Calculated properties

BaNd2O4 [Pnma, #62] / DFT (r2SCAN) / electric field gradient Vzz at Ba -5.68 ×10²¹ V/m² / asymmetry parameter of the electric field gradient at Ba 0.69 / size of the Ba NMR quadrupolar coupling CQ 32.4 MHz / Ba NQR frequency ν_NQR (highest line) 17.4 MHz
CaPd2Zn3 [P6/mmm, #191] / DFT (r2SCAN) / electric field gradient Vzz at Ca 4.70 ×10²¹ V/m² / asymmetry parameter of the electric field gradient at Ca 0.00 / size of the Ca NMR quadrupolar coupling CQ 4.63 MHz / Ca NQR frequency ν_NQR (highest line) 0.993 MHz / electric field gradient Vzz at Pd 0.78 ×10²¹ V/m² / asymmetry parameter of the electric field gradient at Pd 0.00